Computed values

r2SCAN+rVV10 predicts that the band of the O-H stretch of OH bonded to Hf and Si (one mode per cell) at the reacting site after the step La-O-H* + HfCl4 → La-O-HfCl3* + HCl (earlier: LaCp3 binds at O-H and loses Cp as CpH, then H2O replaces the grafted group's Cp with OH, releasing CpH (twice)) on α-cristobalite SiO2(101) with 4.9 single silanols per nm² (1.6 nm² cell) (remark: such values missed their lab check in r2SCAN+rVV10; the product may have lower forms) has a ν̃_harm of 3647 cm-1, a fundamental frequency in the Morse oscillator model of 3453 cm-1 and a harmonic vibrational frequency upon H-to-D isotopic substitution of 2655 cm-1.